{"formula": "In3Ga5As8", "sg": "P1", "xc": "DFT (r2SCAN)", "a-axis lattice constant [Å]": 4.118, "cell length b [Å]": 7.135, "unit cell dimension c [Å]": 14.32}
{"formula": "SrMg2Zn9", "sg": "C2/m", "case": "neutral Zn vacancy (site 1 of 3), 36-atom cell, from the pure elements", "xc": "hybrid DFT (HSE06)", "remark": "doubtful: it includes the strain energy of another functional's geometry", "defect formation enthalpy ΔH_f [eV]": 0.33}
{"formula": "TiS3", "sg": "P2_1/m, #11", "case": "copper on the titanium site (Cu(Ti)), 1 in every 8 substituted", "xc": "HISS", "calculated electronic gap between occupied and empty levels [eV]": 0.243, "maximum local spin moment [μB]": 0.245}
{"formula": "rock-salt SnTe", "case": "sulfur on the tellurium site (S(Te)), 1 in every 16 substituted", "xc": "hybrid DFT (HSE06)", "remark": "doubtful: it includes the strain energy of another functional's geometry", "ΔE_sub [eV]": 0.06}
{"formula": "Zn3Cd3Se2Te4", "sg": "P3m1, #156", "case": "manganese on the zinc site (Mn(Zn)) (site 2 of 3), 1 in every 9 substituted", "xc": "r2SCAN+rVV10", "net μ_spin per cell [μB]": 5, "maximum local spin moment [μB]": 4.490}
{"formula": "HfZr3Sb2P2", "sg": "Cm", "xc": "r2SCAN+SOC", "density of states N(E) averaged over approximately E_F ± 0.4 eV [states/eV per atom]": 0.289}
{"formula": "MgCo", "sg": "Fd-3m", "xc": "DFT-PBEsol", "E_f [eV/atom]": 0.01}
{"formula": "(100) Hf3Ca2O8 surface", "sg": "C2/m, #12", "case": "t_film = 5.2 Å", "xc": "hybrid DFT (HSE06)", "calculated VBM–CBM gap [eV]": 4.39}
{"formula": "GaZnMg6", "sg": "Amm2, #38", "case": "cadmium on the gallium site (Cd(Ga)), 1 in every 8 substituted", "xc": "DFT-PBEsol", "density of states N(E) averaged over approximately E_F ± 0.4 eV [states/eV per atom]": 0.378}
{"formula": "BeCdSe2", "sg": "Pmn21", "case": "(100) surface, 7.8 Å film", "xc": "DFT-PBEsol", "VBM depth below vacuum [eV]": 5.97}
{"formula": "Au3Rh2NiAg6", "sg": "Cmmm, #65", "xc": "DFT (r2SCAN)", "magnetization M [μ_B/atom]": 0.19}
{"formula": "V3S4", "sg": "P6_3/m, #176", "case": "nitrogen on the sulfur site (N(S)) (4-fold site), 1 in every 16 substituted", "xc": "DFT (r2SCAN)", "ΔE_sub [eV]": 1.14}
{"formula": "ordered InSbSe1.5Te1.5", "sg": "C2/m, #12", "case": "two-dimensional structure, 1-layer-thick film", "xc": "rVV10", "remark": "doubtful", "work function Φ [eV]": 5.56}
{"formula": "Co9Fe", "sg": "P-6m2, #187", "case": "nickel on the cobalt site (Ni(Co)) (site 5 of 5), 3.7% Ni substitution", "xc": "OFR2", "density of states N(E) averaged over approximately E_F ± 0.4 eV [states/eV per atom]": 0.916, "near-E_F spin polarization [%]": -61.87, "net μ_spin per cell [μB]": 50.97, "maximum local spin moment [μB]": 2.543}
{"formula": "ZnCuP2O7", "sg": "C2, #5", "case": "neutral native copper interstitial (Cu(i)), supercell of 33 atoms", "xc": "AM05", "net μ_spin per cell [μB]": 2, "maximum local spin moment [μB]": 0.450}
{"formula": "Mo6V", "sg": "R-3m, #166", "xc": "hybrid DFT (HSE06)", "calculated VBM–CBM gap [eV]": 0.00}
{"formula": "BiCuO3", "sg": "P2_1/c, #14", "xc": "r2SCAN+D3(BJ)-ATM", "E_f [eV/atom]": -0.95}
{"formula": "InGa2BNP3", "sg": "P1", "xc": "vdW-DF2", "E_f [eV/atom]": -0.13}
{"formula": "ordered In0.75Al0.25P0.625As0.375", "sg": "P1, #1", "case": "neutral arsenic vacancy defect (Vac(As)) (next to 1 Al and 3 In), 32-atom host supercell, chemical potentials taken from the elemental phases", "xc": "r2SCAN+D4", "remark": "doubtful: it includes the strain energy of another functional's geometry", "defect formation enthalpy ΔH_f [eV]": 3.32}
{"formula": "(010) GaPd2Pt3 surface", "sg": "C2/m, #12", "case": "t_film = 4.2 Å", "xc": "DFT (r2SCAN)", "average nearest-neighbor distance [Å]": 2.618, "vertical distance between the film's topmost and bottommost nuclei [Å]": 2.921, "minimum atomic pair distance r_min [Å]": 2.563}
{"formula": "VTi3HfN5", "sg": "R3m, #160", "case": "manganese on the vanadium site (Mn(V)), 1 in every 4 substituted", "xc": "DFT (r2SCAN)", "near-E_F spin polarization [%]": 15.78, "maximum local spin moment [μB]": 3.961}
{"formula": "ordered Ta0.25Nb0.75Se2", "sg": "R3m, #160", "xc": "r2SCAN+D3(BJ)", "remark": "doubtful: the cells may differ in a second way, such as a distortion that only some of them made, so their differences needn't come from the stated change", "density of states N(E) averaged over approximately E_F ± 0.4 eV [states/eV per atom]": 0.637, "mixing energy relative to TaSe2 and NbSe2 in the R3m structure [meV/atom]": -5.711}
{"formula": "(010) ordered Hg0.5Zn0.5S surface", "sg": "Cm, #8", "case": "t_film = 3.9 Å", "xc": "hybrid DFT (HSE06)", "calculated direct band gap [eV]": 2.777}
{"formula": "(100) Ag2TeI4 surface", "sg": "I4/m, #87", "case": "t_film = 12.0 Å", "xc": "HLE17", "calculated direct band gap [eV]": 1.008}